compound; case; method; remark; calculated mean energy of the minority-spin Bi p level in the gap (above the valence band edge) [eV]; calculated bottom of the minority-spin Bi p level in the gap (above the valence band edge) [eV]; calculated top of the minority-spin Bi p level in the gap (above the valence band edge) [eV]; filling of the minority-spin Bi p level in the gap [%]; share on Bi of the minority-spin Bi p level in the gap [%]
4H-SiC:Bi (P63mc, [Bi] = 3.0×10²¹ cm⁻³, 6.25% of C sites); periodically repeated neutral dopants, h site coordinated by 4 Si, r2SCAN lattice constants of the pristine host, site symmetry 3m, no SOC; TASK on r2SCAN geometries; "not checked against measurements; another form is close in energy, and other methods may prefer it; the valence band edge is ill-defined"; 0.57; 0.010; 1.16; 100; 36